Computed values

| Formula | System | Method | Largest displacement in the slab (as the OH comes clear) [Å] |
|---|---|---|---|
| HCl-modified α-quartz SiO2(0001) (initially bare, siloxane-bridged, 3.5 HCl/nm²) | recoil ejection of OH from the surface, single 6.983 eV recoil event, entire OH fragment knocked perpendicularly away from the surface, initially held by 1 O–Si bond with its O atom 0.72 Å lower than the highest atom, lateral cell area 1.44 nm², 0 K | r2SCAN molecular dynamics | 0.46 |